At the r2SCAN+rVV10 level, a Sr$_2$MgBi$_2$(130) slab (Cmc2$_1$, #36) shows a specific surface energy of 0.65 J/m^2.
At the r2SCAN level, a Zr$_3$Se$_4$(201) slab (Cmmm, #65) shows a specific surface energy of 0.49 J/m^2.
According to r2SCAN, a Be$_2$Si$_5$N$_8$(103) slab (P$\bar{4}$2m, #111) has a specific surface energy of 2.78 J/m^2.
At the r2SCAN+rVV10 level, a TlBi$_3$Te$_2$I$_6$(112) slab (C2, #5) shows a specific surface energy of 0.22 J/m^2.